{"compound": "thermal ALD sequence Ni(CO)4 → SiCl4 → H2 for NiSi on NiSi(010) with mixed Ni/Si termination, axes b < a < c", "system": "doses: 10 Pa for 2 s then 100 Pa for 10 s then 100 Pa for 10 s, with 5 s purges", "method": "a mean-field microkinetic model on RPBE//rev-vdW-DF2 (worse than guessing on published processes)", "remark": "this model missed its lab check; growth from the precursor alone may be false; the model has no sink for the precursor's carbon, so any that stays limits growth; saturation is unsure, as dense layers rebuild the surface; unlimited, CVD-like growth from an endless supply of gas, off the film's composition; not yet steady", "net per-cycle Ni growth at 400 °C [atoms/nm²]": 0.22, "net per-cycle Si growth at 400 °C [atoms/nm²]": 0.00}
{"compound": "thermal NiCp(NO)/O2/NH3 ALD of Ni on Ni(111)", "system": "doses: 10 Pa for 2 s then 100 Pa for 10 s then 100 Pa for 10 s, with 5 s purges", "method": "a mean-field microkinetic model on r2SCAN+rVV10//rev-vdW-DF2 (worse than guessing on published processes)", "remark": "this model missed its lab check; the model has no sink for the precursor's carbon, so any that stays limits growth; saturation is unsure, as dense layers rebuild the surface; no growth of Ni, with solid NiO favoured; that may be false, as this functional puts deposition too far uphill; not yet steady; deposition starts late, within 200 more cycles", "net per-cycle Ni growth at 200 °C [atoms/nm²]": 0.12}